DFT (LDA) run on Cs₂Au₂Br₃Cl₃ [Fmm2, #42] finished: computed smallest direct gap = 0.912 eV
PBE+D4 run on EuGe2-type calcium disilicide(112̄0), 11.6 Å film finished: density of states within about 0.2 eV of the Fermi level = 0.247 states/eV per atom
r2SCAN+D3(BJ) run on α-TiCl3 [R-3] finished: mean distance to the nearest neighbour = 2.410 Å, mean spacing of the layers = 5.816 Å
DFT-PBE run on BaGa₅ [P6/mmm, #191] (remark: doubtful) finished: density of states within about 0.4 eV of the Fermi level = 0.451 states/eV per atom
DFT-r2SCAN run on ZrTiO₄ (zirconium titanate) [P2/c, #13], (001) facet, 10.3 Å film finished: electron affinity = 3.75 eV
MACE-MPA-0 (machine-learned potential) run on SrCaTe₂(110) [P4/mmm, #123], 16.2 Å film finished: surface energy = 0.29 J/m²
DFT-PBE run on SrPbRu₂O₆ [I4̄2m, #121] finished: net moment = 0.32 μB per atom
DFT-PBE run on ZrTaC₂ [P4/mmm, #123] finished: lattice constant a = 3.246 Å, lattice constant c = 4.563 Å
DFT-PBEsol run on NbP [I41md], (110) surface, 5.9 Å film finished: surface energy = 2.49 J/m²
rev-vdW-DF2 run on WMoSSe3 [P3m1] finished: lattice constant a = 3.269 Å, lattice constant c = 12.88 Å
HSE06@PBE run on Mo₂Se₃Te [P3̄m1, #164], neutral tellurium-site vacancy, 36-atom cell finished: computed gap between filled and empty levels = 0.699 eV
DFT-PBEsol run on GaAlO₃ [Cm, #8], neutral gallium-site vacancy (6-fold site), 30-atom cell finished: mean outward shift of the defect site's first shell of neighbours = 0.191 Å, largest shift of a host atom = 0.401 Å